{"compound": "Zr2Se2TeS", "system": "sheet", "method": "MACE-MPA-0 (machine-learned potential)", "remark": "doubtful: the cell and its end members may not have kept one structure", "ΔE_mix vs. isostructural 2D ZrSeTe and 2D ZrSeS [meV atom⁻¹]": 9.381}